A (010) slab of ZnSiAsP [Cc] was studied in DFT (r2SCAN), where its ionization energy equals 5.58 eV. A (11-1) slab of GeSi$_{2}$O$_{6}$ [C2/c] was studied in DFT (PBEsol), where its surface energy equals 0.54 J/m2. Within DFT (r2SCAN), GaHg$_{3}$Mg$_{4}$ [P4/mmm] is found to have a bulk modulus of 55 GPa. AuAsO4 [C2/c] was studied in hybrid DFT (HSE06), where its calculated band gap equals 3.72 eV. ZrPdCu [I4mm] was studied in r2SCAN+rVV10, where its energy of formation equals -0.50 eV/atom. Within hybrid DFT (HSE06), Nb$_{7}$CrSi$_{8}$O$_{32}$ [I-42m] is found to have a calculated band gap of 0.00 eV. A (310) slab of Be$_{2}$Zr$_{2}$Mg [P4/mbm] was studied in DFT (r2SCAN), where its surface energy equals 1.87 J/m2. Within DFT (r2SCAN), the (100) surface of Lu2Mo4O15 [P21/c] is found to have a surface energy of 0.44 J/m2.